Task: estimate the r²SCAN result for an In atom (neighbours O at 2.08, 2.09, 2.21, 2.23, 2.29 and 2.56 Å; nearest metal Zn at 2.84 Å; 5.76 Å from the defect) at an O vacancy (charge +1; the missing O was bonded to 1 In, 1 Ga and 1 Zn; nearest metals In at 2.3 Å, Zn at 2.6 Å, Zn at 2.8 Å, Ga at 2.9 Å and In at 3.1 Å) in InGaZnO₄ (amorphous, low density, 5.24 g/cm³) (remark: a learned potential made the glass; it may ionize in a larger cell; this form is never the stable one in HSE06).
Answer: net s spin on the atom (in its PAW sphere) 0.003 electrons, net p spin on the atom (in its PAW sphere) 0.000 electrons and net d spin on the atom (in its PAW sphere) 0.000 electrons